PBEsol gives TaBa5Sb3O15 [P3m1, No. 156] (in the Sr5TaSb3O15 lattice) (remark: doubtful) a mh* (harmonic average over directions) of 1.601 mₑ.